Calculated properties

With HSE, we obtain for Pd4MgSr2Sb3 [P-4m2] a N(E) within ~0.4 eV of E_F of 0.328 states/eV per atom.
With GGA-PBEsol, we obtain for a neutral vacant silicon site (Vac_Si) (site 9 of 9) in GeSi9C2 [Pmm2] (simulation box of 48 atoms) a N(E) within ~0.4 eV of E_F of 0.111 states/eV per atom.
Calculations on Ru4Pt [P63/mmc] with r2SCAN+SOC yield a N(E) within ~0.4 eV of E_F of 0.912 states/eV per atom.
With HSE, we obtain for a neutral vacant platinum site (Vac_Pt) in InPt2ScSr [I-4m2] (simulation box of 25 atoms) a N(E) within ~0.4 eV of E_F of 0.517 states/eV per atom.
With GGA-PBEsol, we obtain for a neutral H interstitial in HfZr3N2 [Cmmm] (24-atom cell) a N(E) within ~0.4 eV of E_F of 0.438 states/eV per atom.
Calculations on Al4InZn3Sr2 [P-4m2] with HSE12s yield a N(E) within ~0.4 eV of E_F of 0.286 states/eV per atom.
With TM, we obtain for Al2Mn4TiTa [P4/mmm] (remark: doubtful) a N(E) within ~0.4 eV of E_F of 0.640 states/eV per atom, an electron spin polarization in an energy window around E_F of -89.74 % and a maximum spin magnetic moment on a single atom of 1.492 μB.
Calculations on YRhPt [Imma] with rev-vdW-DF2 yield a N(E) within ~0.4 eV of E_F of 0.754 states/eV per atom.
With GGA-PBEsol, we obtain for a neutral vacant nickel site (Vac_Ni) (site 5 of 5) in SnNi14Mn [P4/mmm] (simulation box of 32 atoms) a N(E) within ~0.4 eV of E_F of 1.375 states/eV per atom, an electron spin polarization in an energy window around E_F of -39.43 %, a net spin magnetization integrated over the cell of 19.07 μB and a maximum spin magnetic moment on a single atom of 3.316 μB.
Calculations on CrNb5 [Cmmm] with r²SCAN yield a N(E) within ~0.4 eV of E_F of 1.213 states/eV per atom.
With BEEF-vdW, we obtain for Pt3Ni3Ge2Si4 [Pmm2] a N(E) within ~0.4 eV of E_F of 0.302 states/eV per atom.
Calculations on Co7Ru5 [P3m1] with rVV10 yield a N(E) within ~0.4 eV of E_F of 1.172 states/eV per atom, an electron spin polarization in an energy window around E_F of -17.82 % and a maximum spin magnetic moment on a single atom of 1.644 μB.
With rev-vdW-DF2, we obtain for Nb2Te [P4/nmm] a N(E) within ~0.4 eV of E_F of 0.679 states/eV per atom.
Calculations on Al4V5 [I4/mmm] with HSE yield a N(E) within ~0.4 eV of E_F of 0.389 states/eV per atom.
Calculations on Ti3Zr2C4N [Immm] with r²SCAN yield a N(E) within ~0.4 eV of E_F of 0.190 states/eV per atom and a mixing enthalpy with respect to Immm Ti5C4N and Immm Zr5C4N of 70.31 meV atom⁻¹.
With GAM, we obtain for a substitutional cadmium impurity at the gallium site (Cd_Ga) (14-fold site) in Ga4PtRu3 [R-3m] (1 in every 16 substituted) a N(E) within ~0.4 eV of E_F of 0.496 states/eV per atom.